Computed values

rhombohedral Li₇Ag₂N₃ (space group R3̄m), applied [11̄00]–[0001] shear of +1.8% / GGA-PBE / energy relative to the unstrained cell 0.275 meV/atom / shear stress 0.410 GPa
Zr2Fe3Ge (space group P63/mmc), spins ferromagnetic / GGA-PBEsol / density of states within about 0.4 eV of the Fermi level 0.666 states/eV per atom / spin polarisation near the Fermi level -7.73 % / largest spin moment on one atom 1.666 μB